Simulation summary

compound, space group, functional, lattice parameter a [Å], lattice parameter b [Å], lattice constant c [Å], mass density [g/cm^3], nearest-neighbor distance averaged over all atoms [Å], d_min(Ru–first shell) [Å]
orthorhombic Co1 Pt1 Ru1 Si6, Imm2, GGA-PBE, 3.877, 5.926, 11.52, 6.572, 2.360, 2.443